Simulation summary

formula & symmetry & system & functional & energy of substitution [eV] \\
\hline
tetragonal cobalt zirconium silicide (Co$_2$ZrSi$_2$) & I4/mmm, tetragonal & Mo-for-Zr substitution ($\mathrm{Mo_{Zr}}$), on 1 of 5 sublattice sites & GGA-PBEsol & 2.70 \\